When TaMo6 (space group C2/m) is calculated with DFT-r2SCAN, the mean Bader charge (Ta) is 0.61 e and the mean Bader charge (Mo) is -0.10 e.

We ran DFT-r2SCAN on NiRuZnGa (space group #47) and found that its mean Bader charge (Ni) is -0.20 e, its mean Bader charge (Ru) is -0.56 e, its mean Bader charge (Zn) is 0.34 e and its mean Bader charge (Ga) is 0.43 e.

We ran DFT-r2SCAN on RhPt2Cu5 (space group #139) and found that its mean Bader charge (Rh) is -0.15 e, its mean Bader charge (Pt) is -0.61 e and its mean Bader charge (Cu) is 0.27 e.

When alpha-MoCl3 is calculated with r2SCAN+U+rVV10, the mean Bader charge (Mo) is 1.74 e and the mean Bader charge (Cl) is -0.58 e.

We ran DFT-r2SCAN on Nb2Rh3Pt (space group Cmmm) and found that its mean Bader charge (Nb) is 1.36 e, its mean Bader charge (Rh) is -0.63 e and its mean Bader charge (Pt) is -0.84 e.

We ran r2SCAN+rVV10 on CuIn2Se3I (space group Cm) and found that its mean Bader charge (Cu) is 0.41 e, its mean Bader charge (In) is 1.11 e, its mean Bader charge (Se) is -0.74 e and its mean Bader charge (I) is -0.39 e.

We ran DFT-r2SCAN on Ni6Ga8Si (space group #148) and found that its mean Bader charge (Ni) is -0.49 e, its mean Bader charge (Ga) is 0.32 e and its mean Bader charge (Si) is 0.38 e.

When MgAg3Ga3 (space group #148) is calculated with DFT-r2SCAN, the mean Bader charge (Mg) is 1.57 e, the mean Bader charge (Ag) is -0.63 e and the mean Bader charge (Ga) is 0.10 e.

When Ti2TaSb (space group #40) is calculated with DFT-r2SCAN, the mean Bader charge (Ti) is 0.89 e, the mean Bader charge (Ta) is -0.28 e and the mean Bader charge (Sb) is -1.50 e.

When RhPd2Sn4 (space group #166) is calculated with DFT-r2SCAN, the mean Bader charge (Rh) is -0.72 e, the mean Bader charge (Pd) is -0.72 e and the mean Bader charge (Sn) is 0.54 e.

When Ba4AmO5 (space group I4) is calculated with DFT-r2SCAN, the mean Bader charge (Ba) is 1.43 e, the mean Bader charge (Am) is 1.60 e and the mean Bader charge (O) is -1.46 e.

When Ba3In2Ga2 (space group C2/m) is calculated with DFT-r2SCAN, the mean Bader charge (Ba) is 1.17 e, the mean Bader charge (In) is -1.00 e and the mean Bader charge (Ga) is -0.74 e.